crystal & symmetry & system & functional & result & experimental value \\
\hline
rock-salt BaS & - & - & r2SCAN meta-GGA & maximum eigenvalue of the hole effective-mass tensor 0.91 m_e; separation ΔE between the top valence band and the next lower band at the hole band edge 0.00 eV; smallest vertical gap to the next band up among states near the conduction band edge 3.65 eV; smallest separation ΔE_min to the next band for near-edge hole states 0.00 eV & - \\
orthorhombic CaTiO3 & Pnma & gap: G0W0, wavelength: 589, thickness: 500 & G0W0 from r2SCAN & calculated G0W0 band gap used for the scissor correction of the spectrum 4.24 eV & band gap 3.5 eV (powder) \\